{"formula": "O vacancy with added NH near the interface of amorphous Al₂O₃ on amorphous InGaZn₄O₇", "case": "z = 0.2 Å into amorphous Al₂O₃, with z = 0 at interface 1", "xc": "TASK", "remark": "one site in one model; one charge is only metastable; the glass itself may hold the carrier; the passivant doesn't stay bonded at the defect; the same calculation in HSE06 missed its lab check", "ε(+2/+1) − E_VBM, a-InGaZn₄O₇ [eV]": -0.39, "ε(+2/0) − E_VBM, a-InGaZn₄O₇ [eV]": -0.06, "ε(0/-2) − E_VBM, a-InGaZn₄O₇ [eV]": 2.79}
{"formula": "N_O defect near the interface between amorphous HfO₂ and the amorphous InGaZn₄O₇ beneath it", "case": "z = 2.7 Å into amorphous InGaZn₄O₇, with z = 0 at interface 1", "xc": "r2SCAN meta-GGA", "remark": "one site in one model; a metastable level in HSE06; the glass itself may hold the carrier; the same calculation in HSE06 missed its lab check", "ε(+1/0) − E_VBM, a-InGaZn₄O₇ [eV]": 0.47}